Simulation summary

Task: estimate the r²SCAN result for tetragonal ordered ZnS0.8Se0.2 (I-4m2) (-2.4% (001) biaxial strain).
Answer: electron band mass 0.18 m0

Q: What does r²SCAN give for Li3N (P6/mmm) (-0.5% biaxial strain in the (0001) plane) (remark: doubtful)?
A: The electron band mass is 0.38 m0.

Task: estimate the LDA result for cubic Si3As4 (P-43m) (using the Ge3As4 cell parameters).
Answer: electron band mass 0.30 m0

Q: What does r²SCAN give for trigonal Cs2PtC2 (P-3m1) (-2.25% (10-10) biaxial strain)?
A: The electron band mass is 0.28 m0.

Task: estimate the AM05 result for cubic ordered Zn0.25Cd0.75Se (P-43m).
Answer: electron band mass 0.06 m0

Task: estimate the r²SCAN result for cubic AlLaO3 (Pm-3m).
Answer: electron band mass 0.56 m0

Task: estimate the mBJ result for Pb2ZrSnO6 (Pmm2) (-0.75% uniaxial strain along [100]).
Answer: electron band mass 0.39 m0

Q: What does PBEsol give for rhombohedral YInO3 (yttrium indium oxide) (R3c)?
A: The electron band mass is 0.38 m0.

Q: What does PBE give for chrysoberyl (beryllium aluminate) (+3.38% [001]/[100] shear strain)?
A: The electron band mass is 0.41 m0.

Task: estimate the rev-vdW-DF2 result for tetragonal ordered Hf0.5Zr0.5O2 (P-4m2) (P = 2 GPa).
Answer: electron band mass 0.87 m0

Task: estimate the AM05 result for LiBS2 (R3m) (at 4 GPa).
Answer: electron band mass 0.43 m0

Task: estimate the PBE result for monoclinic ordered Sn1.5Ge1.5N4 (C2) (uniaxial strain ∥ [100]: -0.5%).
Answer: electron band mass 0.11 m0

Task: estimate the LDA result for NaLiTaVO6 (R3) (-1.2% biaxial strain in the (11-20) plane).
Answer: electron band mass 1.95 m0

Task: estimate the PBE result for hexagonal ordered ScGa0.5Al0.5O3 (P-6m2) (uniaxial strain ∥ [0001]: +1.6%, transverse dimensions constant).
Answer: electron band mass 0.55 m0

Task: estimate the r²SCAN result for YGaO3 (R32).
Answer: electron band mass 0.39 m0

Q: What does PBE+D3(BJ) give for monoclinic ordered Hf0.75Zr0.25S1.5Se0.5 (Pm) (+4.5% (001) biaxial strain)?
A: The electron band mass is 0.64 m0.

Q: What does LDA give for WO3 (Cmcm) (remark: doubtful)?
A: The electron band mass is 0.26 m0.
In the lab, WO3 (P21/c) shows an electron mass of 0.9 m_e (298 K, approximate value).

Task: estimate the revPBE result for trigonal CSi3O8 (P3).
Answer: electron band mass 0.58 m0

Task: estimate the r²SCAN result for tetragonal Ba2AlTaO6 (barium aluminum tantalate) (P4/mmm) (+1% (001) biaxial strain) (remark: doubtful).
Answer: electron band mass 0.45 m0

Q: What does PBE give for tetragonal YNbO4 (yttrium niobate) (P-4m2) (remark: doubtful)?
A: The electron band mass is 0.61 m0.

Q: What does GLLB-SC give for trigonal PbCdS2 (P3m1) (P = 0.5 GPa)?
A: The electron band mass is 0.47 m0.

Task: estimate the GFN1-xTB (tight binding) result for orthorhombic ordered Hf0.25Ti0.75O2 (Cmmm) (uniaxial strain ∥ [100]: +2%) (remark: doubtful).
Answer: electron band mass 3.58 m0

Task: estimate the PBEsol result for tetragonal BAlN2 (P-4m2) (-1% (001) biaxial strain).
Answer: electron band mass 0.43 m0

Q: What does LAK give for rock-salt sodium bromide (-3.6% biaxial (001) strain at constant perpendicular cell length)?
A: The electron band mass is 0.33 m0.

Task: estimate the PBEsol result for marcasite-type FeSe2 (Pnnm) (remark: doubtful: the gap is so narrow that the bands may be inverted).
Answer: electron band mass 1.29 m0

Q: What does PBE give for tetragonal Sr3HfZrO7 (I4mm)?
A: The electron band mass is 0.53 m0.

Task: estimate the r²SCAN result for monoclinic HfTi2SiO8 (Pm) (uniaxial strain ∥ [010]: -1.5%).
Answer: electron band mass 1.17 m0

Task: estimate the PBEsol result for monoclinic Zr3Si3N8 (C2).
Answer: electron band mass 0.66 m0

Q: What does PBE give for orthorhombic Na2Si2O5 (sodium disilicate) (Ccc2)?
A: The electron band mass is 0.51 m0.

Task: estimate the r²SCAN result for orthorhombic Sn2BiNbO6 (Amm2) (remark: doubtful).
Answer: electron band mass 1.36 m0

Q: What does PBE give for monoclinic Pb6SSe2Te3 (C2/m) (remark: doubtful)?
A: The electron band mass is 0.14 m0.

Q: What does r²SCAN give for SnSi3O8 (C2/m)?
A: The electron band mass is 0.39 m0.